DFT results

Calculations on Mg on the Si site next to O on the N site (Mg_Si–O_N) in β-silicon nitride (space group #176) (charge 0, spin 1/2, on the N site with 3 Si at a mean 1.74 Å, about C1 symmetry, nucleus: N with 3 Si at 1.74 to 1.77 Å, 2.85 Å from the atom with the most spin) with DD-PBE0 on HSE06 geometries yield an isotropic ¹⁴N hyperfine coupling a of 6.34 MHz, an axial ¹⁴N hyperfine coupling b (A∥ = a + 2b) of 5.14 MHz, a quadrupole coupling eQVzz/h of ¹⁴N of -1.44 MHz and a net spin on the atom (in its Voronoi cell) of 0.089 electrons.